| Crystal | Space group | System | Theory | Work function [eV] |
|---|---|---|---|---|
| TaW3 | Fm-3m | (110) surface, 9.0 Å film | PBEsol | 4.78 |